L10 InMg / r²SCAN+rVV10 / magnetization M: 0.00 μ_B/atom
Ga<sub>12</sub>N<sub>14</sub>O<sub>2</sub>Zn<sub>5</sub> (Imm2) / r²SCAN / magnetization M: 0.00 μ_B/atom
Tb5Fe12Sb7 (P4/mmm) / r²SCAN (remark: 4f moments left out; the magnetic order is undecided) / magnetization M: 1.37 μ_B/atom
CsCu<sub>3</sub>O<sub>2</sub> (P-3m1) / HSE / magnetization M: 0.00 μ_B/atom
CoScTe (F-43m) / r²SCAN+rVV10 / magnetization M: 0.00 μ_B/atom
RuTa<sub>2</sub>W (Fm-3m) / r²SCAN / magnetization M: 0.00 μ_B/atom
NZr<sub>2</sub> (P4<sub>2</sub>/mnm) / r²SCAN / magnetization M: 0.00 μ_B/atom
BeLi<sub>2</sub>SnTe<sub>4</sub> (Pc) / r²SCAN+rVV10 / magnetization M: 0.00 μ_B/atom
monoclinic RbTlCdSe₃ (Cc, #9) / r²SCAN+rVV10 / magnetization M: 0.00 μ_B/atom
Li<sub>3</sub>Sb<sub>3</sub>SeSnTe<sub>6</sub> (R3) / r²SCAN / magnetization M: 0.00 μ_B/atom
Ba<sub>3</sub>Na<sub>2</sub>O<sub>16</sub>P<sub>4</sub>Zr (P-3) / r²SCAN / magnetization M: 0.00 μ_B/atom
AuBa<sub>3</sub>Sn<sub>33</sub> (R3m) / r²SCAN / magnetization M: 0.00 μ_B/atom